Calculated properties

According to HSE06, a complex of indium replacing cadmium and phosphorus replacing tellurium (In_Cd–P_Te) in zinc-blende CdTe has a defect magnetic moment μ in the q = 0 state of 0 μ_B. According to r²SCAN with HSE06 band edges, nitrogen replacing oxygen (N_O) in I3NdO9 (P2_1/c) (4e site (0.36, 0.09, 0.95)) (remark: further charges may be stable) has a N_unpaired (q = +3) of 0.00, a N_unpaired (q = +1) of 0.00, a N_unpaired (q = 0) of 1 and a N_unpaired (q = -1) of 0.00. At the r²SCAN+rVV10 with HSE06 band edges level, magnesium replacing indium (Mg_In) in AlCu2InTe4 (I-4) (in the growth regime where the defect forms most readily) shows a ΔEf(q = 0) with the Fermi energy at the VBM of 0.62 eV and a ΔEf(q = -1) with the Fermi energy at the VBM of 0.67 eV. At the r²SCAN with HSE06 band edges level, Al vacancy in Ca3AlP3 (Pnma) (remark: further charges may be stable) shows a N_unpaired (q = +3) of 0.00, a N_unpaired (q = +2) of 1, a N_unpaired (q = -2) of 1 and a N_unpaired (q = -3) of 0.00. At the r²SCAN+rVV10 level, BaSSe (Cmcm) shows a theoretical band gap Eg of 1.26 eV. At the r²SCAN+rVV10 level, the (010) surface plane of Al2InSb3 (Cc) (top layer InAlSb2, then Al2Sb2) shows a γ_surf of 0.66 J/m². According to r²SCAN with HSE06 band edges, a cadmium vacancy (V_Cd) in Ba2Cd2Cu2S5 (C2/m) (in the growth regime where the defect forms most readily) has a ΔEf(q = 0) with the Fermi energy at the VBM of 2.18 eV, a ΔEf(q = -1) with the Fermi energy at the VBM of 2.23 eV and a ΔEf(q = -2) with the Fermi energy at the VBM of 2.82 eV. According to r2SCAN, a random alloy of MgMo0.75Cr0.25O4 (C2/m) has a mean separation between nearest-neighbor molybdenum and oxygen atoms of 1.77 Å and a mean separation between nearest-neighbor chromium and oxygen atoms of 1.65 Å. According to HSE06, the (001) surface plane of CuF4Ni (P2_1/c) (top layer F, then F and CuNi, from the bulk band edges) has an IP of 8.87 eV. At the r²SCAN with HSE06 band edges level, a bismuth vacancy (V_Bi) in Bi3In5S12 (C2/m) (Wyckoff position 4i (0.45, 0, 0.29), at the chemical potential limit that most favours the defect) (remark: further charges may be stable) shows a ΔEf(q = +1) with the Fermi energy at the VBM of 0.41 eV, a ΔEf(q = -1) with the Fermi energy at the VBM of 2.30 eV and a ΔEf(q = -3) with the Fermi energy at the VBM of 4.16 eV. At the r²SCAN+rVV10 level, the (110) surface of In2TeSe4 (I4/m) (ending in half a plane of Te over Se) shows a γ_surf of 0.36 J/m². At the HSE06 level, the (11-2) surface plane of CdCu2SSe3Si (Cm) (top layer Cu, then S, from the bulk band edges) shows an EA of 4.11 eV.